Sc4ZrRh [C2/m], (110) surface, 12.6 Å film | BEEF-vdW | density of electronic states g(E) within roughly 0.2 eV on either side of the Fermi level 1.182 states/eV per atom
Hf3Ta4NbC8 [P2/m], neutral Ta vacancy (site 1 of 3), 32-atom cell | rev-vdW-DF2 | density of electronic states g(E) within roughly 0.4 eV on either side of the Fermi level 0.237 states/eV per atom
Au3Al2 [R-3m] | HISS | theoretical band gap 0.0 eV
SrMg6Zn4 [P-6m2], Al substituting for Mg (12-fold site), 1 in 18 | PBEsol | substitution energy 0.0 eV